Task: estimate the r²SCAN result for neutral Pd on the Ag site (Pd$_{Ag}$) in La$_{2}$Pd$_{3}$AgP$_{4}$ in P-4m2 (40-atom cell).
Answer: mean outward shift of the defect site's first shell of neighbours -0.078 Å and largest shift of a host atom 0.078 Å

Task: estimate the HSE06 result for neutral O at an interstitial site (O$_{i}$) in SrZnSbF in P4/nmm (32-atom cell).
Answer: calculated widest gap near the Fermi level 1.027 eV and calculated gap between filled and empty levels 1.027 eV